Simulation summary

antimony adatom on tungsten (110); transition-state theory on PBEsol with r2SCAN+rVV10's prefactor (remark: the same calculation in r2SCAN+rVV10 missed its lab check on barriers); rate constant k_hop(25 °C) per path, easiest direction: 17 s⁻¹; rate constant k_hop(100 °C) per path, easiest direction: 2900 s⁻¹; rate constant k_hop(250 °C) per path, easiest direction: 1e+06 s⁻¹; rate constant k_hop(400 °C) per path, easiest direction: 2.6e+07 s⁻¹
Mo/Co(2 ML)/Rh(111) (single adatom, pseudomorphic film); transition-state theory on RPBE with PBEsol's prefactor (remark: not checked against measurements; it's partly embedded in the top layer; functionals disagree on its spin; the added element's arrangement is assumed); rate constant k_hop(25 °C) per path, easiest direction: 600 s⁻¹; rate constant k_hop(100 °C) per path, easiest direction: 56000 s⁻¹; rate constant k_hop(250 °C) per path, easiest direction: 1e+07 s⁻¹; rate constant k_hop(400 °C) per path, easiest direction: 1.8e+08 s⁻¹